Formula	Space group	Theory	Result
cubic Cr2MnFe	F-43m	r2SCAN	absorption cross section per particle volume (C_abs/V) for a small sphere immersed in water, 400 to 700 nm 7.5 μm²/μm³; absorption cross section per particle volume (C_abs/V) for a small sphere immersed in water, 700 to 1350 nm 3.5 μm²/μm³
Fr4O5At	I4	HSE06	theoretical VBM–CBM gap 1.61 eV
SrRh3Cu2	P6/mmm	r2SCAN	atomic volume 16.7 Å³/atom
tetragonal AgAl3As2Te2	P-4m2	r2SCAN+rVV10	bulk modulus 62 GPa
rhombohedral LaNi3	R-3m	r2SCAN	EFG V_zz (La) -7.83 ×10²¹ V/m²; η_Q(La) 0.00; absolute value of eQV_zz/h at the lanthanum nucleus 39.0 MHz; La NQR frequency ν_NQR (highest line) 8.35 MHz
ZnNiTi(PO4)3	R3c	r2SCAN+U	ρλ product along the least favorable axis 191 ×10⁻¹⁶ Ω m²; transport spin polarization 100 %
orthorhombic Ca2Au4Al5	Fmmm	r2SCAN	absorption cross section per particle volume (C_abs/V) for a small sphere immersed in water, 400 to 700 nm 18 μm²/μm³; absorption cross section per particle volume (C_abs/V) for a small sphere immersed in water, 700 to 1350 nm 4.9 μm²/μm³
tetragonal VCr2Ge	P4_2/mmc	r2SCAN	reflectivity at 450 nm 58 %; reflectivity at 550 nm 58 %; reflectivity at 633 nm 57 %; reflectivity at 650 nm 58 %
Bi2GeSe4	R3m	r2SCAN+rVV10	in-plane (ab) hole effective mass 0.64 m0; hole effective mass along the c axis 1.3 m0
orthorhombic Yb2BeSi3	Fmmm	r2SCAN	EFG V_zz (Be) 0.19 ×10²¹ V/m²; η_Q(Be) 0.12; absolute value of eQV_zz/h at the beryllium nucleus 0.244 MHz; Be NQR frequency ν_NQR (highest line) 0.122 MHz
tetragonal Nb2Pd9Bi	P4/mmm	r2SCAN	Bi 6p PDOS per atom integrated over occupied states 3.3; bismuth 6p band centre (filled states only, Fermi level at zero) -3.81 eV
monoclinic C6H6IKO4S	P2_1/c	r2SCAN+rVV10	O 2p PDOS per atom integrated over occupied states 4.9; band center ε_2p − E_VBM of occupied O states -2.98 eV; S 3p PDOS per atom integrated over occupied states 1.5; band center ε_3p − E_VBM of occupied S states -6.49 eV; I 5p PDOS per atom integrated over occupied states 4.9; band center ε_5p − E_VBM of occupied I states -1.28 eV
trigonal Pt3Cu2Au	P-3m1	r2SCAN	average imaginary part of the interband relative permittivity (800–2500 nm) 37
monoclinic YVSbO6	Cc	r2SCAN+U	heat of formation -2.62 eV atom⁻¹
cubic Y2IrAg	Fm-3m	r2SCAN	Y–Ag nearest-neighbor distance 3.03 Å; Y–Ir nearest-neighbor distance 3.03 Å
Ga2PoSe2	I41md	r2SCAN+rVV10	VB1–VB2 splitting 0.00 eV